| compound | space group | case | theory | remark | substitution energy [eV] |
|---|---|---|---|---|---|
| AuSn | Cmcm | As(Sn), under -1.5% of biaxial strain in the (11-20) plane, 1 in 16 | DFT-PBEsol | - | 0.70 |
| AuCuSn₂ | P-6m2 | Bi(Sn) (next to 6 Au), 1 in 16 | PBE+D3(BJ) | doubtful: it includes the strain energy of another functional's geometry | 0.54 |
| rutile TiO2 | P42/mnm | Cl substituting for O, 1 in 16 | DFT-PBE | doubtful: it includes the strain energy of another functional's geometry | 2.98 |
| AgCuS | Cmcm | Ni(Cu), 1 in 8 | DFT-PBE | - | 0.16 |
| α-Mg3Bi2 | P-3m1 | Cu substituting for Mg (6-fold site), 1 in 18 | SCAN | doubtful: it includes the strain energy of another functional's geometry | 2.00 |
| HfSnSi₂O₈ | I-4m2 | In(Si) (site 1 of 2), 1 in 6 | DFT-PBEsol | - | 7.62 |
| delta-WN | P-6m2 | C substituting for N, 1 in 18 | DFT (LDA) | doubtful: it includes the strain energy of another functional's geometry | 0.51 |
| CaSeO4 | I41/a | H substituting for O, 1 in 16 | DFT (r2SCAN) | - | 3.42 |
| MgYAg | P31m | Au(Ag) (9-fold site), 1 in 9 | PET-OMat-S (machine-learned potential) | doubtful: it relaxed to a cell whose proportions differ from the given one's by over 8% | -1.28 |
| TaNb4N5 | P-6m2 | W substituting for Ta, 1 in 4 | PET-MAD-S 1.6 (machine-learned potential) | - | 2.10 |
| ZrTa₂WC₄ | Cmmm | Nb(W), 1 in 4 | PET-MAD-S 1.6 (machine-learned potential) | - | -1.67 |
| SnGeSTe | R3m | Sb substituting for Te, 1 in 7 | DFT-PBEsol | - | 0.86 |
| ordered Si₀.₅Ge₀.₅ | P3m1 | Sb(Ge) (site 5 of 6), 1 in 18 | PET-OMat-S (machine-learned potential) | - | 0.77 |
| ZrV₂ | I4₁/amd | Hf(Zr), under -1.2% of biaxial strain in the (001) plane, 1 in 8 | DFT (r2SCAN) | doubtful: it includes the strain energy of another functional's geometry | -0.10 |
| ordered Ge₀.₇₅Si₀.₂₅ | P3m1 | Ga(Ge) (site 2 of 6), 1 in 24 | PET-OMat-S (machine-learned potential) | - | 0.26 |
| Y₃Sc₂Al₂N₇ | R3m | C(N) (site 2 of 7), 1 in 21 | DFT-PBE | doubtful | 3.32 |
| CuPt-type In₀.₅Ga₀.₅As | - | Cd(In), 1 in 7 | MACE-MPA-0+D3(BJ) (machine-learned potential) | - | 0.27 |
| NaCl-type SnSb | - | In(Sb), 1 in 16 | revPBE | doubtful: it includes the strain energy of another functional's geometry | 0.22 |
| HgZn₂SeTe₂ | Cm | Al(Hg), under +4.5% of biaxial strain in the (10-10) plane (on the ordered crystal's own axes), 1 in 4 | PET-OMat-S (machine-learned potential) | - | -0.65 |
| SiC | Imm2 | Ga(Si) (site 2 of 3), 1 in 15 | PBEsol+D3(BJ) | doubtful: it includes the strain energy of another functional's geometry | 1.03 |
| α-GaN | - | Si(N), 1 in 18 | DFT-PBE | - | 5.05 |
| YSc2N3 | Pmmm | Pb substituting for Y, 1 in 4 | DFT-PBEsol | - | 6.10 |
| ordered W₀.₅Mo₀.₅N | P3m1 | S(N) (site 2 of 4), 1 in 16 | DFT-PBEsol | doubtful: it includes the strain energy of another functional's geometry | 2.36 |
| ordered Mg₀.₅Zn₀.₅O | P4/mmm | Cu(Zn), under -1.5% of biaxial strain in the (001) plane, 1 in 8 | r2SCAN+D4 | doubtful: it includes the strain energy of another functional's geometry | 2.01 |
| Pt₆TiSi₂ | P3 | Zn(Si) (site 1 of 2), 1 in 6 | DFT-PBEsol | - | 0.41 |
| GeSiCSn | P3m1 | Sb(Sn), 1 in 9 | DFT (LDA) | doubtful: it includes the strain energy of another functional's geometry | 1.46 |
| Ga₃AsSb₂ | Imm2 | Ge(Ga) (next to 2 As and 2 Sb), 1 in 15 | DFT-PBEsol | - | 1.04 |
| Cu₂FeSnS₄ | Fmm2 | Ga(Sn), 1 in 4 | DFT-PBEsol | - | -0.82 |
| Sr3Si2Sb4 | C2/c | S substituting for Sb (next to 1 Si), 1 in 16 | PET-OMAD-S+D3(BJ) (machine-learned potential) | - | -1.92 |
| Li₂F | P-3m1 | O(F), 1 in 9 | DFT-PBEsol | doubtful: it includes the strain energy of another functional's geometry | -0.07 |
| Zn₇S₄Se₂Te | R3m | Ga(Zn) (site 5 of 7), 1 in 21 | DFT (r2SCAN) | - | 1.77 |
| Ga4AlN3P2 | Cm | C substituting for N (next to 3 Al and 1 Ga), 1 in 9 | PET-OMAD-S (machine-learned potential) | - | 2.31 |